Calculated properties

With DFT-LDA, we obtain for Ta3MoSe6Te2 (space group Pmm2) a calculated band gap of 0.00 eV.
With PET-OMat-S (machine-learned potential), we obtain for LuAgPb (space group P63mc) a shear modulus (Hill average) of 27.55 GPa, a Young's modulus (Hill average) of 72.10 GPa, an elastic constant C11 of 104.8 GPa, an elastic constant C12 of 62.63 GPa, an elastic constant C13 of 40.74 GPa and an elastic constant C33 of 80.09 GPa.
Calculations on InPd6Te (space group P4/mmm) (+1% uniaxial strain along [110]) with DFT (PBEsol) yield a volume of 16.0 Å³/atom.
With PET-OMat-S (machine-learned potential), we obtain for NiSiP2 (space group Ima2) a transverse speed of sound in a polycrystal of 2.742 km/s and an elastic Debye temperature of 357.8 K.
Calculations on C12H8AuN5O3 (space group C2) with SevenNet-l3i5+D3(BJ) (machine-learned potential) yield a formation energy of -0.01 eV/atom.
With DFT (PBEsol), we obtain for NpCo2 (space group Fd-3m) a formation energy of -0.01 eV/atom.
With revTPSS, we obtain for Zn3Hg2S4Se (space group I-4m2) (remark: doubtful: it includes the strain energy of another functional's geometry) a formation energy of -0.46 eV/atom.
With r2SCAN meta-GGA, we obtain for YCu2Sn2 (space group P4/nmm) (+1% biaxial strain in the (001) plane) an energy relative to the unstrained cell of 1.570 meV/atom and a mean in-plane stress, positive in tension of 1.246 GPa.
With r2SCAN meta-GGA, we obtain for neptunium hexaboride (NpB6) (space group P4/mmm) a net magnetic moment of 0.00 μB/atom.
With optPBE-vdW, we obtain for TiCrMo2C2N2 (space group P-3m1) a volume of 9.9 Å³/atom.
With BEEF-vdW, we obtain for CuRhF6 (space group R-3) a largest spin moment on one atom of 0.823 μB.
With HSE06 hybrid DFT, we obtain for CdHgGe2P3As (space group P1) a calculated smallest direct gap of 0.959 eV and a median energy of the optical transitions of 4.005 eV.
Calculations on lithium tetraselenophosphate (Li3PSe4) (space group Pmn21) (-0.8% biaxial strain parallel to (010)) with HISS yield a calculated smallest direct gap of 3.390 eV and a hole mass (harmonic mean over directions) of 1.120 m_e.
Calculations on Ga7AlTeSe7 (space group P3m1) (pressurized to 4 GPa) with GW (G0W0 from r²SCAN) yield a calculated smallest direct gap of 2.071 eV.
With r2SCAN meta-GGA, we obtain for Y3FeIn (space group Pm-3m) (remark: without LO-TO splitting) a highest zone-center phonon frequency of 168 cm-1.
With r²SCAN+rVV10, we obtain for ZrHfSnS6 (space group P3m1) (in the unit cell of ZrHfSnSe6) a mean distance to the nearest neighbour of 2.596 Å and a mean distance from the S site to its 3 nearest neighbours of 2.596 Å.
Calculations on CoAl2 (space group Fddd) with BEEF-vdW (remark: doubtful: it includes the strain energy of another functional's geometry) yield a formation energy of -0.40 eV/atom.
With DFT-LDA, we obtain for chromium(III) nitride (CrN) (space group I4/mmm) (+2% biaxial strain parallel to (110)) a net magnetic moment of 0.00 μB/atom.
With HSE06+D3(BJ), we obtain for C10H10F4N2Pt (space group C2/m) a calculated band gap of 1.67 eV.
With PET-OMat-S (machine-learned potential), we obtain for VRhAuZn (space group I-4m2) a shear modulus (Hill average) of 57.17 GPa, a Young's modulus (Hill average) of 152.8 GPa, an elastic constant C11 of 193.0 GPa, an elastic constant C12 of 140.7 GPa, an elastic constant C13 of 122.0 GPa and an elastic constant C33 of 247.8 GPa.
Calculations on WCo2Pt (space group I-4m2) (spins alternating (100) planes) with DFT (PBEsol) (remark: doubtful) yield a largest spin moment on one atom of 0.000 μB.
Calculations on HfMnPt2 (space group P4/mmm) with SCAN+rVV10 yield a net magnetic moment of 0.74 μB/atom.
With r2SCAN meta-GGA, we obtain for Ir5Pd (space group P4/mmm) an elastic constant C33 of 503.9 GPa, an elastic constant C44 of 204.2 GPa, a Poisson's ratio (Hill average) of 0.264, a longitudinal speed of sound in a polycrystal of 5.303 km/s, a transverse speed of sound in a polycrystal of 3.002 km/s and an elastic Debye temperature of 409.3 K.
With rVV10, we obtain for C24H14N2O2Se2 (space group P21/c) a bulk modulus of 15 GPa.